Simulation summary

Within harmonic transition-state theory on optB88-vdW//rev-vdW-DF2, cyclo[CCHCHCHCH]* + * → cyclo[CCCHCHCH]* + H* on NiAl(110) (Al/Ni-terminated) (remark: the same calculation in rev-vdW-DF2 missed its lab check on barriers) is found to have a log10 of the forward rate constant in s⁻¹ at 200 °C of 6.9, a log10 of the forward rate constant in s⁻¹ at 300 °C of 8.0, a log10 of the forward rate constant in s⁻¹ at 400 °C of 8.8 and a log₁₀(k_−1/s⁻¹), reverse step, per site with θ = 1 for each reacting adsorbate, T = 300 °C of 8.1.